1. tetragonal ordered Mg0.2Hg0.8Se0.4Te0.6 in I-4m2: DFT (LDA) (remark: doubtful: it includes the strain energy of another functional's geometry) ΔHf -0.34 eV per atom
2. ZrCuGaAl in Pmmm: PET-OMAD-S (machine-learned potential) ΔHf -0.46 eV per atom
3. tetragonal Nb8Pd in I4/mmm: MACE-MPA-0 (machine-learned potential) ΔHf -0.08 eV per atom
4. triclinic CuCdHgAs2O8 in P1: hybrid DFT (HSE06) ΔHf -1.09 eV per atom
5. Ir5Si in Cmmm: DFT (r2SCAN) ΔHf -0.07 eV per atom
6. trigonal Ga6P2AsSb3 in P3m1: DFT (LDA) (remark: doubtful: it includes the strain energy of another functional's geometry) ΔHf -0.20 eV per atom
7. cubic CrMo in Fd-3m: OFR2 ΔHf 0.12 eV per atom
8. TaPdGe in P-62m: PET-OMat-S (machine-learned potential) ΔHf -0.34 eV per atom
9. orthorhombic HfGe in Cmcm: r2SCAN-L ΔHf -0.57 eV per atom
10. monoclinic Mg4BiSbN6 in Cm: PET-OMat-S+D3(BJ) (machine-learned potential) ΔHf -0.37 eV per atom
11. tetragonal RhNi2Ag3 in P4/mmm: DFT (LDA) ΔHf 0.30 eV per atom
12. vacancy-ordered double perovskite Cs2TeCl6: DFT-PBEsol ΔHf -1.39 eV per atom